Simulation summary

Formula, Symmetry, Functional, Maximum local spin moment [μB]
rhombohedral Fe2BiTiO6, R3, r2SCAN, 3.786